Calculations on MgCp2 adsorbed on amorphous Si3N4 with 4.3 NH2 and 4.3 NH per nm² (coverage 0.86 per nm², intact) with rev-vdW-DF2//r2SCAN+rVV10 (remark: not checked against measurements; partly dissociated, with a bond stretched by over 18%; one small patch, and a learned potential made the glass; the surface is metastable, as it has a lower form) yield an energy of adsorption, negative when adsorption is favorable of -1.13 eV.

Calculations on Gd-doped polar orthorhombic Hf<sub>0.5</sub>Zr<sub>0.5</sub>O<sub>2</sub> (Pca2₁) with Gd on 6.25% of cation sites and charge-compensating vacancies on 1.56% of O sites (stress-free, one quasi-random Hf15Zr15Gd2O63 cell, single domain, axis 1 the long one and 3 along the polarization as counted from fluorite) with r2SCAN+rVV10 (remark: not checked against measurements) yield a piezoelectric tensor element e33 of -1.52 C m⁻², a piezoelectric tensor element e31 of -1.37 C m⁻², a piezoelectric tensor element e32 of -1.65 C m⁻², a piezoelectric tensor element e15 of -0.20 C m⁻² and a piezoelectric tensor element e24 of 0.65 C m⁻².

With optB88-vdW//r2SCAN+rVV10, we obtain for bis(tert-butylimido)bis(dimethylamido)molybdenum adsorbed on a full inhibitor layer of butanal (bound by butanal → C4H7O* + ½ H2; 5.9 per nm²) on bare Mo(110) (1.54 nm² cell) (remark: not checked against measurements) a molecular E<sub>ads</sub>, negative for exothermic adsorption of -0.94 eV.

With r2SCAN with a full core hole, we obtain for an O atom (neighbours In at 2.03 Å (which has 5 O), In at 2.09 Å (6 O), In at 2.16 Å (4 O); 3.35 Å from the defect) at an O vacancy (charge 0; the missing O was bonded to 3 In and 1 Ga; nearest metals In at 1.7 Å, Ga at 1.8 Å, In at 2.4 Å, In at 2.6 Å and Zn at 3.3 Å) in low-density amorphous InGaZnO<sub>4</sub> (5.53 g/cm³) (remark: such values missed their lab check; a learned potential made the glass) a chemical shift of the O K absorption edge onset vs. the same atom with the defect absent of -0.22 eV and a change in oxygen K-edge X-ray absorption centroid energy from that of the same atom without the defect of 0.15 eV.

Calculations on the gas-phase reaction InMe2(OMe) → InMe2 + OMe with ωB97M-V//PBE0-D3(BJ) (remark: not checked against measurements) yield an enthalpy of bond dissociation at 298 K of 327.0 kJ/mol, a free energy change ΔG for the reaction at 298 K, 1 bar of 278 kJ/mol, a free energy change ΔG for the reaction at 500 K, 1 bar of 243 kJ/mol and a free energy change ΔG for the reaction at 700 K, 1 bar of 207 kJ/mol.

With rev-vdW-DF2//r2SCAN+rVV10, we obtain for the reaction OH* + PhCOOH → C7H5O2* + H2O (PhCOOH = benzoic acid) on amorphous Al2O3 with 7.2 OH per nm² (1.11 nm² cell) (remark: not checked against measurements; one patch of a glass that a learned potential made; the slab has a lower form) a ΔE<sub>r</sub> for forming the adsorbed products from the non-interacting reactants of -1.07 eV.

With B2GP-PLYP-D3(BJ)//ωB97X-D3(BJ), we obtain for the gas-phase ion-pair formation e⁻ + Cu(O2CH) → Cu⁺ + O2CH⁻ + e⁻ (remark: not checked against measurements) a minimum energy thermochemically required for the reaction at 0 K of 7.92 eV.

Calculations on solid In(acac)3 (molecular crystal, space group P21/c, 4 formula units per primitive cell, hypothetical packing copied from the Cr analogue) with PBE0-D4//rev-vdW-DF2 (remark: the same calculation in rev-vdW-DF2 missed its lab check on differences between like compounds; melting and decomposition are ignored; this method overstates metal-organics' vapor pressures, on average over tenfold; a very soft mode may overstate the entropy and pressure) yield a log₁₀(P<sub>sat</sub>/Pa) at 25 °C of -0.9, a log₁₀(P<sub>sat</sub>/Pa) at 50 °C of 0.8, a log₁₀(P<sub>sat</sub>/Pa) at 100 °C of 3.5, a log₁₀(P<sub>sat</sub>/Pa) at 150 °C of 5.5 and a T<sub>sub</sub>(P<sub>vap</sub> = 1 Torr) of 346 K.